DFT results

bare RuAl(110), Cl atom (bonded to Sn, and to Ru of the surface; Cl-Sn 2.78 Å, Cl-surface Ru 2.40 Å) of intact adsorbed SnCl4, coverage 1.00 per nm²; PBEsol ΔSCF on r2SCAN+rVV10 geometries (remark: not checked against measurements; partly dissociated, with a bond stretched by over 18%; at best metastable, as a reacted form is lower); BE(Cl 2p3/2) + Φ(adsorbate-free surface) − BE(Cl 2p3/2, Cl bonded to Sn in SnCl₄ gas) -3.73 eV
dinickel silicide in No. 62, silicon atoms randomly occupying nickel lattice sites, 5% of Ni sites, equivalent to 3.1 per 100 total lattice sites, no thermal vibrations, isotropic average; LDA + Kubo-Greenwood on PBEsol geometries (remark: not checked against measurements); residual (zero-temperature) resistivity 42.5 micro-ohm cm; ρ_res/c (c = defect concentration) 14 μΩ cm per % of sites
hydroxylated monoclinic ZrO2(-111), with 4.5 bridging OH per nm², reaction O-H* + MoO2Br2 → O-MoO2Br* + HBr, 1.33 nm² cell; r2SCAN+rVV10 (remark: this method missed its lab check on barriers; includes a rearrangement of the surface; the adsorbed molecule has a nearly broken bond); activation energy from the adsorbed state 0.61 eV
O-loss channel forming TeOCl₂⁻ in DEA to gaseous TeO₂Cl₂; B2GP-PLYP-D3(BJ)//ωB97X-D3(BJ) (remark: not checked against measurements); thermodynamic threshold energy at 0 K -0.79 eV
F_i in a-In-Ga-Zn-O (In:Ga:Zn = 1:3:6), q = -1, fluoride, d(F–Zn) = 2.06 Å, 2.09 Å, 2.23 Å; DFT (r2SCAN) (remark: a learned potential made the glass); highest defect-mode frequency in the harmonic, fixed-host approximation 359 cm^-1; QTAIM charge of that F atom -0.81 e
CO-precovered Rh(111) (7.9 CO per nm²) with adsorbed SiCl, lateral cell area: 1.01 nm²; rev-vdW-DF2; net adsorbate charge (Bader partitioning of the electron density) 0.95 e; ΔΦ_ads -0.49 eV; top harmonic vibrational frequency of the adsorbed species 639 cm^-1
Pca2_1 HfO₂ with 12.5 cat.% Al filling consecutive cation layers one by one along the a axis and compensating V_O on 3.12% of O sites, Hf₂₈Al₄O₆₂ cell relaxed to zero stress, spatially uniform P reversal passing through the tetragonal configuration; r2SCAN+rVV10 (remark: not checked against measurements; the tetragonal structure is distorted); activation barrier for ferroelectric switching 54.3 meV per formula unit; ΔE between final and initial polarization states, E_final − E_initial, with dopants kept on their original sites 19.8 meV per formula unit; spontaneous polarisation along c, taken as half the switched charge 35.8 μC/cm²
SiO₂/Si₀.₂₅Ge₀.₇₅(001) stack (unstrained substrate), mean line of the regular O atoms inside the amorphous SiO2 in a stack; PBEsol ΔSCF on HSE06 geometries (remark: one small model of the interface; the alloy is an ordered stand-in); E_B(O 1s) vs. Si₀.₂₅Ge₀.₇₅ VBM, calibrated on one measured line 533.29 eV
Cu(111) slab, initially bare, with N surface coverage of 18.2 atoms per square nanometre, A = 0.66 nm² per surface cell; r2SCAN+rVV10 (remark: a rebuilt layer, which a real surface needn't reach; from a provisional projection); ICOHP_avg(N–Cu) for introduced N bound to 5 Cu (the highest of them more than 0.6 Å above that N) -2.78 eV; mean ICOBI bond order of N–Cu bonds for an added N atom bound to 5 Cu with at least one of them over 0.6 Å higher than itself 0.35
loss of one Br atom from adsorbed MoO₂Br₂ to the Mo(111) surface, leaving MoO₂Br* and Br*; non-spin-polarized r2SCAN+rVV10//rev-vdW-DF2 (remark: the same calculation in rev-vdW-DF2 missed its lab check; these minima needn't be the lowest); activation barrier of the forward step, referenced to the local minimum just before the saddle point 0.081 eV; E_a,rev from the local minimum directly following the TS 0.004 eV
(22-43)[1-100] symmetric tilt grain boundary in hcp Ru; RPBE (remark: not checked against measurements; the work of separation may be too high; may not be converged); ideal work of separation 4.10 J/m²
the reaction PH3* → PH2* + H* on Co/Si-terminated CoSi(100); RPBE//rev-vdW-DF2 (remark: not checked against measurements); reaction energy for separately adsorbed reactants and products 0.27 eV